Within DFT-r2SCAN, an In atom (with a share of the trapped electrons; neighbours O at 2.13, 2.15, 2.25 and 2.25 Å; nearest metal In at 2.81 Å; 1.94 Å from the defect) at an O vacancy holding one H (charge -1; as H on metal; the missing O was bonded to 3 In and 1 Zn; nearest metals In at 1.9 Å, In at 2.1 Å, In at 2.6 Å, Zn at 2.7 Å and In at 2.9 Å) in amorphous In-Zn oxide (In:Zn = 2:1) (remark: not checked against measurements; a learned potential made the glass; it may ionize in a larger cell; metals trap two of the electrons, and in HSE06 such forms are almost never as stable as charge +1; without the cell's charged background, about 0.2 eV higher per unit of positive charge; with the core hole its sign may differ) is found to have an In 1s binding energy shift in the initial-state approximation, relative to the In mean in the pristine film of 0.48 eV and an In 1s binding energy shift without final-state effects, relative to the same atom in the absence of the defect of 0.23 eV.
Within DFT-r2SCAN, an In atom (bonded to 4 O; 1.74 Å from the defect) at an O vacancy with one H 3.7 Å away (charge -1; as H on metal; the missing O was bonded to 4 In; the metals nearest to the vacant site are Ga at 1.7 Å, In at 1.7 Å, In at 1.8 Å, In at 3.2 Å and Zn at 3.6 Å) in amorphous mixed oxide of indium, gallium and zinc in the atomic proportions 4:1:1 (remark: not checked against measurements; a learned potential made the glass; it may ionize in a larger cell; metals trap two of the electrons, and in HSE06 such forms are almost never as stable as charge +1; without the cell's charged background, about 0.2 eV higher per unit of positive charge; with the core hole its sign may differ) is found to have an In 1s binding energy shift in the initial-state approximation, relative to the In mean in the pristine film of -0.04 eV and an In 1s binding energy shift without final-state effects, relative to the same atom in the absence of the defect of 0.22 eV.
Within DFT-r2SCAN, an In atom (bonded to 5 O; 2.69 Å from the defect) at an O vacancy holding two H (charge +2; as one H on metal and a hydroxyl; the missing O was bonded to 2 In and 1 Ga; nearest metals Ga at 1.7 Å, In at 2.3 Å, In at 2.9 Å, In at 3.3 Å and Zn at 3.4 Å) in amorphous mixed oxide of indium, gallium and zinc in the atomic proportions 3:1:1 (remark: not checked against measurements; a learned potential made the glass; includes a lasting rearrangement of the glass; without the cell's charged background, about 0.2 eV higher per unit of positive charge; with the core hole its sign may differ) is found to have an In 1s binding energy shift in the initial-state approximation, relative to the In mean in the pristine film of 0.59 eV and an In 1s binding energy shift without final-state effects, relative to the same atom in the absence of the defect of 0.28 eV.
Within DFT-r2SCAN, an In atom (bonded to 4 O; 3.90 Å from the defect) at interstitial H (charge +1; as a hydroxyl; nearest metals Ga at 2.4 Å, Ga at 2.5 Å, Ga at 2.9 Å, Ga at 2.9 Å and In at 3.4 Å) in amorphous mixed oxide of indium, gallium and zinc in the atomic proportions 2:3:1 (remark: not checked against measurements; a learned potential made the glass; without the cell's charged background, about 0.2 eV higher per unit of positive charge; with the core hole its sign may differ) is found to have an In 1s binding energy shift in the initial-state approximation, relative to the In mean in the pristine film of 0.43 eV and an In 1s binding energy shift without final-state effects, relative to the same atom in the absence of the defect of 0.07 eV.